Relaxed structures from a DFT study of these cases:
- an O vacancy with added NH near the interface of amorphous HfO2 on amorphous SiO2
- an O vacancy near the interface of amorphous HfO2 on amorphous SiO2

They can include metastable forms and reference structures, such as a clean host or a free molecule. Learned potentials proposed many of the starting structures, and made any amorphous part.

A periodic cell (HHf40NO149Si35), relaxed in r2SCAN:
226
Lattice="11 0 0 0 11 0 0 0 24.3671" pbc="T T T"
O 7.015 3.679 0.023
Hf 8.018 7.354 0.13
Si 7.973 2.366 0.151
Hf 3.284 10.771 0.234
O 0.758 8.705 0.53
O 1.16 3.264 0.568
O 7.013 1.261 0.923
Hf 4.306 7.606 0.904
O 9.285 2.804 1.048
Hf 10.571 4.637 1.15
O 6.223 8.011 1.204
O 1.581 0.266 1.273
Hf 10.781 10.348 1.32
O 9.023 8.71 1.405
O 8.688 5.827 1.472
Hf 7.256 10.103 1.486
O 3.948 0.908 1.876
O 3.424 9.296 1.881
O 9.017 0.151 1.977
Hf 2.185 2.109 2.082
O 0.625 5.894 2.293
O 4.162 3.396 2.514
O 3.423 6.721 2.483
Hf 5.638 1.972 2.694
O 0.172 1.494 2.949
O 5.819 10.815 2.927
O 7.364 3.028 2.966
O 0.192 9.139 2.987
Hf 9.236 1.905 3.097
O 9.803 4.14 3.222
Hf 7.879 4.987 3.205
Hf 1.625 7.65 3.24
O 7.532 9.161 3.309
O 1.558 3.518 3.419
Hf 9.325 8.3 3.432
Hf 3.708 10.478 3.51
O 5.957 5.516 3.627
Hf 3.985 5.089 3.67
O 2.529 1.028 3.938
Hf 0.375 5.012 4.337
O 8.329 6.68 4.319
O 8.184 0.615 4.365
O 10.91 7.128 4.432
O 2.743 8.79 4.479
O 5.354 1.721 4.634
O 2.181 6.012 4.605
Hf 6.668 10.134 4.857
Hf 1.112 2.015 5.009
O 9.986 2.36 5.189
O 4.678 10.212 5.227
O 3.88 3.913 5.331
O 9.267 9.106 5.333
O 7.625 4.442 5.44
O 6.149 8.206 5.454
O 4.477 6.322 5.584
O 0.28 0.197 5.695
Hf 6.54 6.251 5.695
O 1.27 3.907 5.832
O 10.167 5.321 6.038
Hf 9.197 0.375 6.094
Hf 4.126 8.405 6.146
Hf 4.457 2.233 6.35
Hf 9.838 7.327 6.257
O 2.43 1.675 6.633
Hf 9.062 3.652 6.579
Hf 2.762 5.191 6.592
O 7.293 10.685 6.706
O 8.041 6.81 7.067
O 0.476 8.088 7.141
O 8.376 1.863 7.175
Hf 0.836 10.128 7.247
O 2.782 9.749 7.353
O 4.882 0.598 7.548
O 3.187 7.047 7.489
O 5.92 2.922 7.606
O 9.813 10.362 7.789
O 5.087 8.796 7.901
O 0.024 3.072 8.034
O 3.429 3.731 7.956
O 1.257 5.552 8.006
O 5.836 5.798 8.096
Hf 6.765 1.016 8.245
Hf 1.848 2.284 8.522
O 8.807 4.284 8.496
O 0.918 0.489 8.725
Hf 1.676 7.452 8.798
Hf 7.798 6.074 8.975
Hf 4.021 10.381 8.967
Hf 10.842 4.674 9.224
O 9.822 6.561 9.189
Hf 5.116 4.043 9.266
Hf 4.899 7.406 9.33
O 3.348 1.325 9.539
O 0.433 8.977 9.616
O 6.088 10.494 9.604
O 8.438 1.146 9.666
O 3.182 8.532 9.671
O 6.932 7.655 9.792
Hf 10.112 10.843 9.764
O 3.81 5.824 9.966
O 5.978 2.246 10.07
O 6.881 4.665 10.209
O 1.411 3.594 10.294
O 1.081 6.291 10.474
Hf 7.989 2.944 10.585
O 9.075 9.304 10.682
O 9.847 3.773 10.899
Hf 10.408 7.686 10.877
Hf 7.055 9.39 10.987
O 3.999 3.684 11.064
O 10.834 0.983 11.163
O 5.112 8.367 11.29
O 3.897 10.625 11.299
Hf 4.194 1.705 11.439
Hf 2.615 5.128 11.495
O 8.909 6.608 11.759
Hf 0.284 2.708 11.891
Si 4.17 9.326 12.225
O 7.341 10.888 12.209
O 2.38 1.935 12.405
O 7.887 2.444 12.444
O 0.357 7.722 12.581
O 5.461 1.597 12.932
O 7.24 8.169 12.912
O 1.031 4.424 13.005
O 2.886 8.728 13.001
Si 7.025 1.209 13.075
O 3.5 5.963 13.082
Si 8.338 6.966 13.206
O 5.208 9.733 13.441
O 1.534 10.794 13.684
Si 1.75 1.367 13.829
O 0.309 2.079 13.815
O 7.642 5.751 14.005
Si 0.014 7.499 14.134
Si 6.22 8.687 14.124
O 9.401 7.646 14.224
Si 2.088 9.413 14.259
O 9.65 4.197 14.406
Si 4.365 6.079 14.439
Si 0.264 4.527 14.493
O 5.417 7.342 14.491
O 7.484 0.949 14.607
O 5.059 4.617 14.634
O 0.441 6.105 14.794
O 0.855 8.618 14.915
O 2.774 1.713 15.003
Si 8.341 4.819 15.148
O 7.187 9.387 15.213
O 3.112 9.652 15.459
O 7.225 3.791 15.741
Si 7.801 10.838 15.717
O 0.75 3.836 15.874
Si 5.609 3.82 15.943
O 3.605 6.344 15.873
O 5.007 2.329 16.134
O 9.38 10.87 16.129
Si 3.491 1.857 16.443
O 8.835 5.735 16.397
O 0.471 1.334 16.848
H 5.252 8.586 16.933
Si 3.413 9.927 17.011
O 7.088 0.178 17.119
Si 1.013 2.865 17.136
O 3.369 0.506 17.304
O 2.62 2.908 17.316
O 5.017 4.596 17.258
Si 4.348 6.074 17.3
N 4.996 9.505 17.268
Si 10.144 0.554 17.397
O 5.685 6.98 17.536
Si 9.02 5.694 17.997
O 2.446 9.043 17.967
Si 6.273 10.19 18.093
O 9.282 1.68 18.201
O 10.388 6.424 18.446
O 0.316 3.31 18.538
O 8.873 4.182 18.504
O 3.307 6.503 18.454
O 10.456 10.45 18.546
O 7.146 8.892 18.564
O 7.887 6.441 18.822
Si 6.625 7.381 18.804
Si 9.791 2.985 19.017
Si 2.686 7.887 19.078
O 5.935 0.059 19.408
Si 10.757 7.15 19.847
O 1.301 7.536 19.759
Si 9.917 10.121 20.047
O 5.891 7.119 20.212
O 9.931 8.512 20.175
O 3.67 8.444 20.257
O 8.423 10.671 20.33
Si 6.995 0.386 20.577
O 9.63 2.828 20.633
O 7.182 1.978 20.697
O 10.504 6.118 21.082
O 10.883 10.857 21.137
Si 4.682 7.57 21.178
Si 8.291 2.78 21.558
O 3.847 6.3 21.732
O 7.716 4.248 21.906
O 6.33 10.88 21.951
O 5.361 8.455 22.37
Si 0.391 0.317 22.597
O 0.944 1.862 22.583
O 5.149 4.237 22.648
Si 10.643 6.577 22.636
O 1.008 7.514 22.594
O 2.542 4.115 22.789
Si 3.824 5.144 22.886
O 1.702 10.285 22.938
O 8.487 2.015 22.998
Si 6.116 9.73 23.029
Si 6.658 4.609 23.092
O 9.392 7.447 23.112
Si 1.919 2.796 23.509
O 6.798 6.139 23.51
Si 1.566 8.682 23.524
O 10.755 5.35 23.7
O 10.402 0.008 23.81
O 7.492 9.359 23.805
O 3.155 8.626 23.86
O 3.055 1.793 24.093
O 3.909 5.915 24.298
O 5.246 10.319 24.281

A periodic cell (HHf40NO149Si35, charge +1, net moment 1 μB), relaxed in r2SCAN:
226
Lattice="11 0 0 0 11 0 0 0 24.3671" pbc="T T T"
O 7.002 3.671 0.031
Si 7.968 2.362 0.142
Hf 7.995 7.361 0.11
Hf 3.256 10.76 0.244
O 0.746 8.672 0.513
O 1.142 3.274 0.62
O 7.016 1.252 0.925
Hf 4.291 7.596 0.911
O 9.278 2.805 1.048
Hf 10.528 4.649 1.125
O 6.203 8.021 1.215
O 1.544 0.262 1.292
Hf 10.76 10.3 1.281
O 9.012 8.704 1.404
O 8.672 5.82 1.455
Hf 7.25 10.104 1.484
O 3.921 0.894 1.898
O 3.392 9.282 1.895
O 9.031 0.146 1.984
Hf 2.169 2.094 2.106
O 0.603 5.867 2.322
O 4.123 3.383 2.52
O 3.398 6.713 2.502
Hf 5.622 1.97 2.684
O 5.812 10.822 2.93
O 0.182 1.545 2.99
O 7.353 3.015 2.966
O 0.189 9.126 2.982
Hf 9.228 1.9 3.094
O 9.783 4.135 3.223
Hf 7.851 4.98 3.18
Hf 1.63 7.662 3.268
O 7.532 9.174 3.313
Hf 9.315 8.301 3.436
Hf 3.708 10.464 3.515
O 1.594 3.513 3.574
O 5.931 5.503 3.622
Hf 3.96 5.077 3.669
O 2.502 0.985 3.948
Hf 0.329 5.031 4.312
O 8.31 6.673 4.288
O 8.189 0.616 4.377
O 10.904 7.136 4.444
O 2.751 8.782 4.506
O 5.342 1.742 4.628
O 2.163 5.993 4.649
Hf 6.669 10.15 4.857
Hf 1.081 1.923 5.028
O 9.987 2.352 5.202
O 4.679 10.234 5.242
O 9.256 9.09 5.35
O 3.862 3.933 5.357
O 7.613 4.447 5.424
O 6.156 8.225 5.462
O 4.481 6.351 5.593
O 0.27 0.145 5.719
Hf 6.553 6.265 5.681
O 1.273 3.883 5.874
O 10.18 5.312 6.023
Hf 9.187 0.361 6.118
Hf 4.152 8.439 6.17
Hf 9.863 7.34 6.277
Hf 4.469 2.241 6.355
O 2.446 1.67 6.632
Hf 9.043 3.654 6.564
Hf 2.841 5.264 6.623
O 7.284 10.703 6.711
O 8.056 6.8 7.053
O 0.505 8.102 7.14
O 8.4 1.865 7.2
Hf 0.827 10.137 7.321
O 2.776 9.759 7.406
O 3.262 7.071 7.544
O 4.889 0.618 7.567
O 5.937 2.937 7.609
O 0.11 3.183 7.827
O 9.794 10.353 7.818
O 5.112 8.83 7.919
O 3.45 3.752 7.962
O 1.287 5.601 7.959
O 5.856 5.807 8.1
Hf 6.771 1.036 8.263
Hf 1.899 2.298 8.532
O 8.855 4.302 8.48
O 0.85 0.581 8.739
Hf 1.707 7.486 8.809
Hf 7.816 6.089 8.974
Hf 4.057 10.387 8.999
O 9.852 6.59 9.147
Hf 10.867 4.718 9.184
Hf 5.134 4.06 9.282
Hf 4.92 7.416 9.337
O 3.353 1.329 9.545
O 0.46 9.011 9.598
O 6.119 10.516 9.618
O 8.449 1.178 9.683
O 3.206 8.544 9.701
O 6.958 7.675 9.779
Hf 10.088 10.878 9.797
O 3.841 5.832 9.978
O 5.986 2.265 10.082
O 1.402 3.583 10.231
O 6.908 4.678 10.207
O 1.089 6.285 10.435
Hf 8.001 2.963 10.617
O 9.092 9.312 10.696
O 9.876 3.778 10.853
Hf 10.421 7.703 10.864
Hf 7.07 9.397 11.011
O 3.994 3.692 11.069
O 10.817 0.977 11.221
O 5.136 8.377 11.29
O 3.937 10.639 11.303
Hf 4.213 1.716 11.462
Hf 2.635 5.147 11.516
O 8.918 6.612 11.711
Hf 0.304 2.719 11.88
Si 4.195 9.335 12.232
O 7.368 10.911 12.207
O 2.384 1.936 12.394
O 7.903 2.464 12.469
O 0.392 7.69 12.549
O 5.482 1.609 12.942
O 7.261 8.166 12.904
O 1.062 4.437 12.975
O 2.895 8.759 12.989
Si 7.047 1.218 13.095
O 3.526 5.987 13.076
Si 8.356 6.952 13.173
O 5.243 9.731 13.441
O 1.522 10.816 13.691
Si 1.76 1.385 13.835
O 0.334 2.132 13.817
O 7.661 5.732 13.961
Si 0.044 7.48 14.109
Si 6.253 8.683 14.133
O 9.43 7.621 14.181
Si 2.09 9.433 14.253
O 9.675 4.204 14.387
Si 4.388 6.084 14.444
Si 0.292 4.513 14.484
O 5.449 7.34 14.496
O 7.499 0.946 14.621
O 5.07 4.616 14.622
O 0.48 6.094 14.773
O 0.861 8.617 14.883
O 2.8 1.728 14.993
Si 8.358 4.82 15.126
O 7.235 9.381 15.206
O 3.116 9.664 15.448
O 7.243 3.791 15.716
Si 7.839 10.831 15.725
O 0.774 3.842 15.875
Si 5.628 3.82 15.932
O 3.618 6.347 15.868
O 5.03 2.329 16.127
O 9.422 10.881 16.115
Si 3.512 1.862 16.442
O 8.835 5.75 16.37
O 0.5 1.343 16.85
H 5.266 8.582 16.942
Si 3.437 9.93 16.999
O 7.144 0.155 17.138
Si 1.038 2.875 17.142
O 5.04 4.6 17.245
N 5.028 9.524 17.224
O 3.382 0.509 17.296
O 2.647 2.916 17.313
Si 4.346 6.066 17.303
Si 10.172 0.562 17.394
O 5.66 6.993 17.564
Si 9.02 5.703 17.973
O 2.482 9.03 17.952
Si 6.287 10.186 18.095
O 9.308 1.686 18.199
O 3.287 6.473 18.45
O 10.379 6.452 18.423
O 0.339 3.319 18.542
O 8.896 4.187 18.468
O 10.47 10.452 18.541
O 7.128 8.882 18.607
O 7.877 6.425 18.808
Si 6.616 7.367 18.827
Si 9.808 2.997 19.008
Si 2.69 7.871 19.066
O 5.938 0.07 19.399
O 1.296 7.549 19.745
Si 10.751 7.165 19.828
Si 9.921 10.133 20.039
O 5.896 7.081 20.241
O 3.679 8.419 20.247
O 9.93 8.524 20.178
O 8.431 10.69 20.327
Si 6.996 0.395 20.57
O 9.626 2.851 20.625
O 7.177 1.987 20.698
O 10.491 6.125 21.06
O 10.893 10.87 21.128
Si 4.679 7.554 21.185
Si 8.289 2.791 21.55
O 3.833 6.298 21.76
O 7.706 4.253 21.916
O 6.331 10.881 21.945
O 5.349 8.455 22.374
Si 0.382 0.318 22.595
O 0.926 1.866 22.625
Si 10.633 6.577 22.612
O 0.999 7.514 22.571
O 5.132 4.225 22.663
O 2.523 4.115 22.827
Si 3.811 5.137 22.905
O 8.489 2.023 22.994
Si 6.094 9.74 23.023
O 1.697 10.287 22.952
Si 6.642 4.601 23.097
O 9.381 7.439 23.108
Si 1.897 2.803 23.55
O 6.774 6.131 23.524
Si 1.562 8.67 23.509
O 10.752 5.351 23.684
O 7.468 9.364 23.813
O 10.38 10.984 23.792
O 3.145 8.617 23.867
O 3.023 1.801 24.155
O 3.902 5.902 24.324
O 5.217 10.335 24.271

A periodic cell (HHf40NO149Si35, charge +1, net moment 1 μB), relaxed in r2SCAN:
226
Lattice="11 0 0 0 11 0 0 0 24.3671" pbc="T T T"
O 7.043 3.683 0.041
Hf 8.04 7.337 0.148
Si 7.984 2.354 0.161
Hf 3.308 10.761 0.212
O 1.201 3.243 0.565
O 0.784 8.724 0.555
O 7.01 1.248 0.907
Hf 4.324 7.602 0.898
O 9.305 2.78 1.045
Hf 10.597 4.604 1.147
O 1.629 0.264 1.25
O 6.244 7.995 1.207
O 9.03 8.699 1.406
Hf 10.813 10.39 1.379
O 8.718 5.806 1.467
Hf 7.263 10.079 1.48
O 3.978 0.891 1.855
O 3.437 9.277 1.868
O 9.003 0.137 1.979
Hf 2.219 2.091 2.075
O 0.653 5.861 2.282
O 4.162 3.376 2.508
O 3.445 6.707 2.47
Hf 5.652 1.954 2.68
O 0.165 1.392 2.9
O 5.834 10.796 2.918
O 7.377 3.008 2.951
O 0.204 9.128 2.999
Hf 9.244 1.88 3.096
O 9.821 4.112 3.213
Hf 7.904 4.962 3.196
Hf 1.636 7.628 3.221
O 7.541 9.14 3.308
O 1.522 3.455 3.411
Hf 9.336 8.282 3.422
Hf 3.727 10.454 3.494
O 5.986 5.502 3.612
Hf 4.019 5.085 3.657
O 2.544 1.002 3.916
Hf 0.395 4.98 4.331
O 8.35 6.659 4.313
O 8.191 0.597 4.365
O 10.926 7.098 4.412
O 2.763 8.759 4.463
O 5.376 1.696 4.62
O 2.201 5.978 4.585
Hf 6.678 10.118 4.849
Hf 1.133 1.977 5.001
O 10.013 2.33 5.167
O 4.688 10.191 5.217
O 3.902 3.89 5.31
O 9.291 9.087 5.324
O 7.65 4.418 5.427
O 6.164 8.185 5.444
O 4.498 6.298 5.56
O 0.302 0.163 5.689
Hf 6.564 6.231 5.679
O 1.297 3.877 5.823
O 10.192 5.292 6.033
Hf 9.22 0.336 6.079
Hf 4.144 8.378 6.122
Hf 9.862 7.303 6.234
Hf 4.482 2.214 6.331
O 2.457 1.644 6.61
Hf 9.086 3.619 6.561
Hf 2.786 5.165 6.571
O 7.314 10.654 6.699
O 8.067 6.792 7.049
O 0.5 8.052 7.125
O 8.408 1.83 7.162
Hf 0.849 10.092 7.242
O 2.798 9.718 7.348
O 4.908 0.577 7.53
O 3.212 7.023 7.466
O 5.951 2.899 7.588
O 9.829 10.327 7.78
O 3.456 3.702 7.931
O 5.11 8.772 7.885
O 0.039 3.048 8.011
O 1.286 5.524 8.003
O 5.862 5.777 8.066
Hf 6.793 0.991 8.221
Hf 1.869 2.261 8.489
O 8.826 4.253 8.482
O 0.93 0.473 8.707
Hf 1.711 7.427 8.779
Hf 7.822 6.045 8.942
Hf 4.04 10.356 8.936
Hf 5.142 4.023 9.234
Hf 10.86 4.648 9.201
O 9.835 6.527 9.198
Hf 4.93 7.382 9.308
O 3.364 1.299 9.512
O 0.466 8.956 9.589
O 6.12 10.47 9.583
O 8.464 1.123 9.659
O 3.217 8.501 9.666
Hf 10.137 10.826 9.746
O 6.965 7.62 9.787
O 3.835 5.797 9.92
O 5.999 2.219 10.053
O 6.903 4.643 10.19
O 1.434 3.563 10.265
O 1.108 6.28 10.47
Hf 8.009 2.925 10.563
O 9.105 9.281 10.658
O 9.874 3.733 10.882
Hf 10.447 7.674 10.862
Hf 7.091 9.371 10.943
O 4.024 3.661 11.032
O 10.872 0.932 11.174
O 5.155 8.343 11.284
O 3.926 10.604 11.264
Hf 4.23 1.686 11.394
Hf 2.636 5.101 11.444
O 8.992 6.588 11.81
Hf 0.315 2.672 11.854
Si 4.2 9.312 12.186
O 7.36 10.848 12.21
O 2.425 1.896 12.389
O 7.894 2.417 12.425
O 0.382 7.81 12.575
O 5.468 1.565 12.919
O 1.096 4.39 12.947
O 7.291 8.154 12.912
Si 7.031 1.183 13.044
O 3.532 5.981 13.005
O 2.922 8.727 12.986
Si 8.408 6.974 13.238
O 5.226 9.721 13.421
O 1.571 10.796 13.75
Si 1.8 1.375 13.82
O 0.361 2.086 13.805
O 7.706 5.779 14.064
Si 0.057 7.505 14.116
Si 6.24 8.663 14.069
Si 2.13 9.394 14.243
O 9.68 4.124 14.261
O 9.448 7.693 14.26
Si 0.29 4.485 14.409
Si 4.352 6.095 14.377
O 5.424 7.344 14.498
O 7.476 0.933 14.595
O 5.059 4.646 14.609
O 0.448 6.07 14.693
O 0.944 8.568 14.942
O 2.817 1.749 15.005
Si 8.429 4.749 15.097
O 7.126 9.375 15.243
O 3.184 9.634 15.45
O 7.244 3.817 15.734
Si 7.788 10.832 15.698
O 0.763 3.834 15.821
O 3.502 6.367 15.764
Si 5.634 3.927 15.944
O 5 2.461 16.234
O 9.339 10.873 16.178
O 9.126 5.497 16.352
Si 3.49 1.938 16.452
H 5.476 9.121 16.456
O 0.443 1.357 16.872
Si 3.351 9.968 16.99
O 7.024 0.179 17.098
Si 0.967 2.906 17.116
O 5.088 4.832 17.21
Si 4.172 6.173 17.227
N 5.038 9.615 17.23
O 3.42 0.537 17.28
O 2.575 2.924 17.347
Si 10.103 0.606 17.426
O 5.268 7.345 17.608
Si 8.959 5.686 17.936
O 2.519 9.055 17.989
O 9.222 1.767 18.163
O 7.578 6.423 18.212
Si 6.332 10.269 18.207
O 3.041 6.418 18.358
O 0.231 3.404 18.478
O 10.179 6.564 18.505
O 10.405 10.521 18.593
O 8.782 4.283 18.693
Si 6.469 7.398 18.724
O 7.062 8.912 18.659
Si 9.737 3.046 19.032
Si 2.62 7.831 19.073
O 5.892 0.145 19.456
O 1.197 7.662 19.734
Si 10.662 7.228 19.893
Si 9.867 10.185 20.097
O 5.944 6.997 20.188
O 3.716 8.317 20.171
O 9.832 8.578 20.243
O 8.362 10.749 20.311
O 9.634 2.799 20.639
Si 6.958 0.468 20.651
O 7.146 2.052 20.741
O 10.494 6.151 21.09
Si 4.727 7.493 21.152
O 10.831 10.896 21.182
Si 8.309 2.81 21.588
O 3.875 6.253 21.718
O 7.77 4.286 21.943
O 6.301 10.911 21.994
O 5.394 8.456 22.279
Si 0.387 0.323 22.639
O 0.951 1.861 22.588
O 1.026 7.501 22.613
O 5.184 4.215 22.657
Si 10.664 6.563 22.661
O 2.567 4.096 22.778
Si 3.852 5.112 22.894
O 1.694 10.275 22.929
O 8.494 2.01 23.002
Si 6.132 9.7 23.024
Si 6.682 4.617 23.117
O 9.415 7.429 23.135
Si 1.95 2.778 23.502
O 6.787 6.152 23.518
Si 1.574 8.679 23.542
O 10.781 5.314 23.69
O 3.173 8.618 23.837
O 7.513 9.33 23.776
O 10.413 0.024 23.859
O 3.097 1.769 24.048
O 3.925 5.906 24.29
O 5.266 10.248 24.292

A periodic cell (HHf40NO149Si35, charge +1, net moment 1 μB), relaxed in r2SCAN:
226
Lattice="11 0 0 0 11 0 0 0 24.3671" pbc="T T T"
O 6.985 3.668 0.044
Si 7.949 2.358 0.147
Hf 7.982 7.361 0.105
Hf 3.24 10.759 0.237
O 0.724 8.671 0.507
O 1.125 3.268 0.616
O 6.997 1.248 0.93
Hf 4.278 7.599 0.903
O 9.265 2.801 1.044
Hf 10.516 4.649 1.118
O 6.191 8.028 1.216
O 1.528 0.26 1.285
Hf 10.745 10.299 1.278
O 8.663 5.813 1.441
O 8.994 8.699 1.406
Hf 7.234 10.098 1.484
O 3.907 0.892 1.891
O 3.376 9.28 1.889
O 9.016 0.144 1.984
Hf 2.155 2.091 2.1
O 0.591 5.867 2.317
O 4.116 3.381 2.512
O 3.388 6.715 2.495
Hf 5.612 1.968 2.676
O 5.795 10.819 2.926
O 0.171 1.538 2.99
O 7.342 3.013 2.961
O 0.179 9.127 2.979
Hf 9.218 1.899 3.093
O 9.773 4.135 3.217
Hf 7.84 4.978 3.167
Hf 1.62 7.662 3.263
O 7.525 9.187 3.321
Hf 9.305 8.308 3.443
Hf 3.693 10.462 3.51
O 1.583 3.51 3.563
O 5.923 5.509 3.604
Hf 3.955 5.077 3.655
O 2.49 0.982 3.941
Hf 0.322 5.028 4.307
O 8.295 6.676 4.273
O 8.182 0.62 4.382
O 10.896 7.136 4.445
O 2.745 8.779 4.502
O 5.35 1.739 4.626
O 2.158 5.989 4.641
Hf 6.652 10.169 4.856
Hf 1.073 1.924 5.024
O 9.977 2.354 5.193
O 4.66 10.245 5.243
O 3.87 3.936 5.346
O 7.597 4.451 5.412
O 9.256 9.09 5.36
O 6.146 8.24 5.457
O 4.48 6.36 5.582
O 0.265 0.154 5.749
Hf 6.553 6.278 5.664
O 1.274 3.878 5.868
O 10.168 5.311 6.013
Hf 9.181 0.359 6.125
Hf 4.147 8.447 6.166
Hf 9.866 7.34 6.284
Hf 4.48 2.25 6.351
Hf 9.027 3.656 6.548
O 2.456 1.666 6.618
Hf 2.846 5.27 6.606
O 7.275 10.711 6.712
O 8.047 6.809 7.044
O 0.503 8.125 7.135
O 8.401 1.868 7.205
O 2.759 9.767 7.428
Hf 0.81 10.154 7.362
O 3.269 7.073 7.539
O 4.889 0.629 7.572
O 5.94 2.944 7.619
O 0.115 3.189 7.785
O 9.777 10.374 7.847
O 1.279 5.62 7.916
O 5.106 8.841 7.915
O 3.454 3.762 7.952
O 5.858 5.812 8.102
Hf 6.774 1.041 8.265
Hf 1.911 2.302 8.503
O 8.861 4.321 8.459
O 0.828 0.612 8.781
Hf 1.711 7.502 8.787
Hf 7.814 6.096 8.969
Hf 4.067 10.395 9.003
Hf 10.87 4.731 9.137
O 9.86 6.611 9.109
Hf 5.123 4.076 9.291
Hf 4.921 7.424 9.337
O 3.347 1.339 9.545
O 0.462 9.027 9.595
O 6.14 10.513 9.607
O 8.447 1.195 9.698
O 3.207 8.547 9.705
O 6.953 7.683 9.777
Hf 10.079 10.9 9.834
O 3.865 5.828 9.967
O 5.97 2.276 10.103
O 1.396 3.567 10.178
O 6.909 4.682 10.204
O 1.095 6.277 10.384
Hf 7.989 2.97 10.635
O 9.098 9.318 10.713
O 9.883 3.773 10.824
Hf 10.425 7.696 10.845
Hf 7.07 9.395 11.014
O 3.959 3.707 11.099
O 10.766 0.967 11.32
O 5.126 8.383 11.304
O 3.993 10.659 11.285
Hf 4.212 1.732 11.467
Hf 2.635 5.199 11.539
O 8.901 6.602 11.656
Hf 0.34 2.743 11.801
Si 4.197 9.364 12.241
O 7.341 10.91 12.216
O 2.361 1.85 12.401
O 7.875 2.468 12.48
O 0.434 7.585 12.504
O 1.121 4.435 12.872
O 7.272 8.147 12.9
O 5.462 1.609 12.963
O 2.825 8.914 12.953
Si 7.027 1.217 13.109
O 3.543 6.063 13.074
Si 8.364 6.918 13.137
O 5.24 9.706 13.468
Si 1.748 1.43 13.882
O 0.412 2.376 13.883
O 7.674 5.693 13.919
O 1.329 10.886 13.854
Si 0.086 7.341 14.064
O 9.472 7.551 14.125
Si 6.279 8.672 14.141
Si 2.007 9.479 14.261
O 9.657 4.12 14.362
Si 0.305 4.302 14.445
Si 4.393 6.103 14.455
O 5.487 7.33 14.539
O 7.494 0.945 14.63
O 5.045 4.619 14.618
O 0.481 5.932 14.689
O 0.876 8.505 14.841
O 2.822 1.758 15.007
Si 8.373 4.791 15.096
O 7.285 9.374 15.189
O 3.055 9.708 15.436
O 7.233 3.798 15.708
Si 7.871 10.827 15.721
Si 5.622 3.833 15.93
O 3.599 6.361 15.864
O 0.744 3.839 15.953
O 5.041 2.337 16.147
O 9.457 10.908 16.093
O 8.864 5.725 16.332
Si 3.526 1.871 16.468
O 0.53 1.332 16.89
H 5.272 8.592 16.9
Si 3.448 9.937 16.974
N 5.056 9.556 17.127
O 7.201 0.127 17.151
Si 1.052 2.869 17.199
O 5.033 4.62 17.237
O 3.394 0.51 17.307
O 2.664 2.92 17.348
Si 4.295 6.062 17.31
Si 10.182 0.565 17.401
O 5.568 7.027 17.616
Si 9.023 5.703 17.938
O 2.526 9.014 17.936
Si 6.284 10.183 18.075
O 9.319 1.693 18.201
O 3.207 6.427 18.446
O 10.357 6.484 18.411
O 8.931 4.196 18.466
O 10.446 10.437 18.539
O 0.363 3.29 18.611
O 7.08 8.873 18.636
O 7.836 6.406 18.726
Si 6.585 7.351 18.84
Si 9.814 2.996 19.027
Si 2.677 7.856 19.057
O 5.913 0.082 19.366
O 1.268 7.608 19.739
Si 10.73 7.184 19.822
Si 9.89 10.134 20.038
O 3.699 8.38 20.221
O 9.886 8.526 20.188
O 5.92 7.038 20.276
O 8.402 10.702 20.313
Si 6.961 0.394 20.551
O 9.593 2.844 20.637
O 7.136 1.986 20.703
O 10.486 6.129 21.045
O 10.863 10.871 21.126
Si 4.681 7.525 21.188
Si 8.253 2.783 21.555
O 3.816 6.282 21.759
O 7.679 4.248 21.926
O 6.294 10.857 21.917
O 5.329 8.436 22.384
Si 0.358 0.315 22.59
O 0.903 1.863 22.62
Si 10.621 6.571 22.602
O 0.985 7.511 22.567
O 5.11 4.214 22.68
O 2.5 4.11 22.824
Si 3.789 5.128 22.91
O 1.674 10.284 22.944
O 8.455 2.012 22.997
Si 6.076 9.73 23.015
Si 6.619 4.597 23.11
O 9.364 7.425 23.101
Si 1.876 2.797 23.544
O 6.749 6.128 23.537
Si 1.542 8.669 23.505
O 10.743 5.344 23.673
O 7.453 9.364 23.804
O 10.358 10.982 23.791
O 3.125 8.619 23.863
O 3.006 1.796 24.145
O 3.876 5.901 24.324
O 5.2 10.332 24.261
